* Sr3Pt3Si [Pmmn]: r2SCAN, for the best-conducting or the mean polarisation (remark: above a zero of ε1 at 1.28 eV that is too damped to count) lowest plasmon energy (best-conducting or mean polarization) 8.39 eV
* LaMgGa [P$\bar{6}$2m]: r2SCAN+rVV10 shear modulus μ 38 GPa, Young's modulus of elasticity 92 GPa
* Mg$_{2}$GaAsN$_{4}$ [Pmn2$_{1}$], temperature: 300: Boltzmann equation in the hybrid HSE06 average lattice thermal conductivity at 300 K from the Boltzmann transport equation (HSE06) 61.04 W/(m·K), κ$_{L}$ along the lowest-κ direction at 300 K (HSE06, BTE) 46.87 W/(m·K), highest-to-lowest directional ratio of lattice thermal conductivity κ$_{l}$ at 300 K obtained by solving the BTE with HSE06 1.46, mean ratio of phonon linewidth to phonon frequency at 300 K from the Boltzmann equation with HSE06 force constants 0.51 %, coherence (tunnelling) conductivity normalised to total κ$_{L}$ at 300 K (HSE06 + BTE) 0.36 %
* TiVP [Pnma]: DFT-PBEsol ρ(300 K) for 8 nm × 8 nm wire 47.3 micro-ohm cm